| Formula | Symmetry | System | Theory | Remark | Result |
|---|---|---|---|---|---|
| ordered GeSe0.875S0.125 | P-1, no. 2 | - | r2SCAN+SOC | The undoped crystal's own electrons and holes change the coefficient by 10 μV/K or more up to 10¹⁸ per cm³ at 900 K, and the second set's often at heavier doping and lower temperature too. Those values hang on the gap, and on giving electrons and holes the same relaxation time. r2SCAN usually makes a gap too narrow. HSE06 gives these bands a gap of 1.39 eV | thermopower of the undoped material at 600 K assuming DOS-proportional scattering -702 μV K⁻¹; thermopower of the undoped material at 900 K assuming DOS-proportional scattering -437 μV K⁻¹ |
| BaCaZnP2 | Cmc2_1, no. 36 | calculated at 300 K | r2SCAN+rVV10 | - | phonon thermal conductivity in the a direction inside one 100 nm grain 2.6 W m⁻¹ K⁻¹; single-grain lattice thermal conductivity κ_l (b axis, 100 nm grain) 1.3 W m⁻¹ K⁻¹; grain-interior phonon thermal conductivity parallel to c at 100 nm grain size 1.8 W m⁻¹ K⁻¹ |